Simulation summary

DFT-PBEsol predicts that the (100) surface of Pd2Ni5 (space group C2/m) (8.0 Å film) has a calculated band gap of 0.00 eV. HSE06@PBE gives Hg1 Te3 Zn2(11-20) surface (space group P3m1, #156) (4.4 Å thin film) a calculated band gap of 2.66 eV. PBE+D4 predicts that a neutral Li vacancy (13-fold site) in Li15Si4 (space group I-43d) (38-atom cell, Li-rich) (remark: doubtful: it includes the strain energy of another functional's geometry) has a formation energy of 1.35 eV. DFT-PBEsol gives Ca4F6BrCl (space group Pm) (remark: doubtful) a hole mass (harmonic mean over directions) of 1.423 m_e. BLYP predicts that the (0001) surface of C40 CrSi2 (space group P6222) (8.5 Å film) (remark: doubtful: it includes the strain energy of another functional's geometry) has a surface energy of 1.18 J/m2. DFT-r2SCAN gives Mg1 S1 Se1 Zn1(11-20) surface (space group R3m, #160) (8.0 Å thin film) (remark: doubtful: it includes the strain energy of another functional's geometry) a surface energy of 0.50 J/m2. DFT-r2SCAN gives a Nb-on-Ta substitution in a sheet of Se2 Ta1 (1 in every 12 substituted) a lattice constant a of 3.514 Å, a height between the outermost atoms of 3.504 Å, a mean distance from the doped site to its 6 nearest neighbours of 2.654 Å and a change in area per atom of -0.030 %. DFT (LDA) predicts that Mn1 O3 Se1(100) surface (space group Pnma, #62) (12.0 Å thin film) (remark: not the ground state; doubtful: it includes the strain energy of another functional's geometry) has a surface energy of 0.71 J/m2. DFT-PBE gives a Bi-on-As substitution (7-fold site) in As2 Zr1 (space group Pnma, #62) (1 in every 16 substituted) a lattice constant a of 6.916 Å, a lattice constant b of 3.755 Å, a lattice constant c of 9.167 Å, a mean distance from the doped site to its 7 nearest neighbours of 2.996 Å and a change in volume per atom of 2.369 %. DFT-PBEsol predicts that the (100) surface of RuNi3 (space group Pmmn) (8.2 Å film) has a work function of 5.25 eV. DFT-PBE predicts that Ag3 Co3 Fe2 (space group P4mm, #99) has a density of states within about 0.4 eV of the Fermi level of 0.842 states/eV per atom, a spin polarisation near the Fermi level of -58.26 % and a largest spin moment on one atom of 2.828 μB. DFT-PBE gives As1 Nb1(100) surface (space group I41md, #109) (6.9 Å thin film) (remark: doubtful: it includes the strain energy of another functional's geometry) a surface energy of 2.14 J/m2. PBEsol+D3(BJ) predicts that Br1 Cd3 Cl3 F2 (space group Fmm2, #42) has a mean electron effective mass of 0.31 m_e. DFT (LDA) predicts that Ge1 Se1 Sn1 Te1 (space group Pm, #6) has a calculated smallest direct gap of 0.553 eV. DFT-PBE gives a S-on-N substitution in N1 Ta1 (space group P63/mmc, #194) (x_S = 25%) a lattice constant a of 2.996 Å, a lattice constant c of 12.35 Å, a mean distance from the doped site to its 6 nearest neighbours of 2.513 Å and a change in volume per atom of 9.662 %. HSE06@PBE predicts that the (11-20) surface of Mg2Cd2Se3Te (space group P3m1) (11.0 Å film) has an ionization energy of 6.28 eV. DFT-PBEsol gives InAlPSb (space group Pmm2) a calculated widest gap near the Fermi level of 0.263 eV and a calculated gap between filled and empty levels of 0.263 eV. PBE+D3 gives Cu substituting for Zn in Zn2GaAl3O8 (space group R-3m) (1 in 4) (remark: doubtful: it includes the strain energy of another functional's geometry) a substitution energy of 2.80 eV. DFT (LDA) predicts that Pt3 S1 Se7 Ti1 (space group Pm, #6) (remark: doubtful) has a density of states within about 0.4 eV of the Fermi level of 0.246 states/eV per atom. PBE+D3(BJ) gives an In-on-Mo substitution (next to 5 S and 1 Se) in Mo2 S5 Se3 W2 (space group Cm, #8) (1 in every 4 substituted) a lattice constant a of 25.13 Å, a lattice constant b of 3.285 Å, a lattice constant c of 5.664 Å, a mean distance from the doped site to its 6 nearest neighbours of 2.574 Å and a change in volume per atom of 3.619 %. PET-OMat-S+D3(BJ) (machine-learned potential) predicts that ordered W0.5Mo0.5Te2 (space group C2/m, #12) has a bulk modulus of 52 GPa. DFT-r2SCAN predicts that the (010) surface of MgCdHgTe3 (space group Imm2) (4.6 Å film) has a mean distance to the nearest neighbour of 2.751 Å, a distance between the film's outermost nuclei of 2.880 Å and a shortest distance between two atoms of 2.733 Å. DFT (LDA) predicts that Au(111) surface (space group Fm-3m, #225) (16.8 Å thin film) has a work function of 5.57 eV. As measured, it has a work function of 5.26 eV (fcc, single crystal, (111) face). DFT-PBEsol predicts that the (010) surface of Mg2Zn2STe3 (space group Cm) (8.5 Å film) has an electron affinity of 3.42 eV.